With GGA-PBEsol, we obtain for the (10-10) trigonal Fe6Co5Ni surface (P-3m1, no. 164) (film thickness 3.4 Å) an E_vac − E_F of 4.4 eV. Calculations on the (100) tetragonal HfNbSn surface (I4/mmm, no. 139) (film thickness 4.0 Å) with GGA-PBEsol yield an E_vac − E_F of 4.2 eV. Calculations on tetragonal Mg2OS (I-42d, no. 122) with r2SCANh yield a calculated band gap of 3.9 eV. Calculations on a neutral Sb antisite on the Ru site (Sb_Ru) in half-Heusler HfRuSb (pure-element reservoirs, 24-atom supercell) with PBEsol+SOC yield an energy of formation of 0.8 eV.